crystal & symmetry & theory & result \\
\hline
monoclinic Na₂PbHfTe₄ & P2/m, #10 & r2SCAN shifted to the HSE06 gap with spin–orbit coupling & α_dir(589 nm) 25 per μm \\
Na3La2NpTe6 & C2/m & r2SCAN+rVV10 & calculated band gap in the presence of spin-orbit coupling 1.01 eV \\